First-principles data

formula & symmetry & case & functional & computed E_g (direct) [eV] & experiment \\
\hline
CdZn3S3Se & R3m & +1% biaxial strain in the (0001) plane & HSE06@PBE & 2.450 & - \\
rhombohedral Tl3AsSe3 & R3m, no. 160 & - & PBE0@PBE & 1.903 & band gap = 1.3 eV \\
trigonal Mo2SeTe3 & P3m1, no. 156 & -1% biaxial strain in the (0001) plane & GW (G₀W₀@PBE) & 1.188 & - \\
GeSi2O6 & C2 & -2% biaxial strain in the (001) plane & HSE06@PBE & 6.720 & - \\
cubic Cs2RbAsBr6 & Fm-3m, no. 225 & +1% biaxial strain in the (001) plane & DFT (r2SCAN) & 3.175 & - \\
monoclinic InGa3P3As & Cm, no. 8 & - & DFT (PBE) & 0.743 & - \\
BiSbTe3 & - & sheet, -3% biaxial strain in its plane & PBE+D3(BJ) & 1.044 & - \\
orthorhombic In2B3N5 & Fmm2, no. 42 & at 1.5 GPa & rev-vdW-DF2 & 2.396 & - \\